DFT results

1. InSnF3 [Cmcm]: r²SCAN+rVV10 average Bader charge of In 0.93 e, average Bader charge of Sn 1.50 e, average Bader charge of F -0.81 e
2. Na4Ac3SbS8 [R-3m], 121Sb Mössbauer spectroscopy: r²SCAN+rVV10 Sb IS vs. InSb -8.70 mm/s, eQV_zz(Sb) 0.68 mm/s, electric field gradient V_zz at Sb -1.55 ×10²¹ V/m², EFG asymmetry parameter η at the Sb site 0.00
3. Gd3Ag2Al7 [R-3m]: r2SCAN meta-GGA unscreened Drude plasma frequency ħω_p 3.71 eV, lowest principal unscreened plasma frequency 3.28 eV, lowest-energy plasmon 14.00 eV, solar energy absorption of an opaque layer 42 %, daylight transmittance of a 10 nm film 18 %, hyperbolic bandwidth 0.00 eV
4. C12H8O3 [P-1]: r²SCAN+rVV10 single-crystal elastic constant C24 2.1 GPa, single-crystal elastic constant C25 2.0 GPa, single-crystal elastic constant C26 0.4 GPa, single-crystal elastic constant C34 -5.1 GPa, single-crystal elastic constant C35 4.5 GPa, single-crystal elastic constant C36 -2.9 GPa